When tetragonal ScFeNi2C (P4/mmm) is calculated with r2SCAN, the worst-axis ρ0λ is 15.6 ×10⁻¹⁶ Ω m².

We ran r2SCAN on monoclinic Y2RhSi2 (C2/m) and found that its worst-axis ρ0λ is 43.9 ×10⁻¹⁶ Ω m² and its degree of spin polarization of the current is 38 %.

When rhombohedral Bi6GaO12 (R-3) is calculated with r2SCAN, the worst-axis ρ0λ is 48.2 ×10⁻¹⁶ Ω m² and the degree of spin polarization of the current is -2 %.

When FeB-type hafnium monosilicide is calculated with r2SCAN, the worst-axis ρ0λ is 35.3 ×10⁻¹⁶ Ω m².

We ran r2SCAN+rVV10 on trigonal Cr2RhTe6 (P-31m) and found that its worst-axis ρ0λ is 66.3 ×10⁻¹⁶ Ω m².

We ran r2SCAN on Ag4AuZn5 (P4/mmm) and found that its worst-axis ρ0λ is 10.1 ×10⁻¹⁶ Ω m².

We ran r2SCAN on Pd2AuBi (P4/mmm) and found that its worst-axis ρ0λ is 15.7 ×10⁻¹⁶ Ω m².

When tetragonal Ti4CrAu3 (P4/mmm) is calculated with r2SCAN, the worst-axis ρ0λ is 74.4 ×10⁻¹⁶ Ω m².

When monoclinic Ti4Au2Ga5 (P2/m) is calculated with r2SCAN, the worst-axis ρ0λ is 60.9 ×10⁻¹⁶ Ω m².

We ran r2SCAN on CaNiCuGe2 (I-4m2) and found that its worst-axis ρ0λ is 10.7 ×10⁻¹⁶ Ω m².

We ran r2SCAN on monoclinic Mg3Au4Zn2 (C2/m) and found that its worst-axis ρ0λ is 12.6 ×10⁻¹⁶ Ω m².

We ran r2SCAN on orthorhombic Ca3Cu6Ga5 (Immm) and found that its worst-axis ρ0λ is 17.8 ×10⁻¹⁶ Ω m².

When tetragonal Sr2AgGa4Sn3 (P-4m2) is calculated with r2SCAN, the worst-axis ρ0λ is 120 ×10⁻¹⁶ Ω m².

We ran r2SCAN on monoclinic Y2Co2Ru (C2/c) and found that its worst-axis ρ0λ is 30.5 ×10⁻¹⁶ Ω m² and its degree of spin polarization of the current is 8 %.

When NiCo2Te6 (P-31m) is calculated with r2SCAN+rVV10, the worst-axis ρ0λ is 32.0 ×10⁻¹⁶ Ω m².

When Sc2Pd2GaAl3 (Cm) is calculated with r2SCAN, the worst-axis ρ0λ is 25.7 ×10⁻¹⁶ Ω m².

When monoclinic Sr2CuGa (P21/m) is calculated with r2SCAN, the worst-axis ρ0λ is 96.1 ×10⁻¹⁶ Ω m².

We ran r2SCAN on orthorhombic LiCeGe2 (Pnma) and found that its worst-axis ρ0λ is 80.8 ×10⁻¹⁶ Ω m² and its degree of spin polarization of the current is -25 %.

We ran r2SCAN on orthorhombic CaCu4Ga (Cmmm) and found that its worst-axis ρ0λ is 14.7 ×10⁻¹⁶ Ω m².

When rhombohedral MoRhPd2 (R3m) is calculated with r2SCAN, the worst-axis ρ0λ is 15.7 ×10⁻¹⁶ Ω m².

We ran r2SCAN on Ti4TaRh5 (P4/mmm) and found that its worst-axis ρ0λ is 22.1 ×10⁻¹⁶ Ω m².

When tetragonal Ca2RhPd3Ga4 (P-4m2) is calculated with r2SCAN, the worst-axis ρ0λ is 19.9 ×10⁻¹⁶ Ω m².

We ran r2SCAN on tetragonal Sc4Pt5Ag (P4/mmm) and found that its worst-axis ρ0λ is 32.2 ×10⁻¹⁶ Ω m².

When Y2Mg3Pd2 (C2/m) is calculated with r2SCAN, the worst-axis ρ0λ is 25.7 ×10⁻¹⁶ Ω m².

When monoclinic LaNi3Cu9 (C2/m) is calculated with r2SCAN, the worst-axis ρ0λ is 16.1 ×10⁻¹⁶ Ω m².

When monoclinic Ba3PtSn3 (C2/m) is calculated with r2SCAN, the worst-axis ρ0λ is 88.1 ×10⁻¹⁶ Ω m².

We ran r2SCAN on monoclinic Sr3In2Ge4 (C2/m) and found that its worst-axis ρ0λ is 354 ×10⁻¹⁶ Ω m².

When monoclinic Pd8Bi2As (C2/m) is calculated with r2SCAN, the worst-axis ρ0λ is 24.9 ×10⁻¹⁶ Ω m².

When orthorhombic MnRh6Ga5 (Cmmm) is calculated with r2SCAN, the worst-axis ρ0λ is 27.0 ×10⁻¹⁶ Ω m² and the degree of spin polarization of the current is 23 %.

We ran r2SCAN on rhombohedral FeAgZn2 (R-3m) and found that its worst-axis ρ0λ is 32.9 ×10⁻¹⁶ Ω m².

When monoclinic Ba4Au2N (P21/m) is calculated with r2SCAN, the worst-axis ρ0λ is 91.2 ×10⁻¹⁶ Ω m².

When rhombohedral CaNiIr2Ga4 (R-3m) is calculated with r2SCAN, the worst-axis ρ0λ is 34.5 ×10⁻¹⁶ Ω m².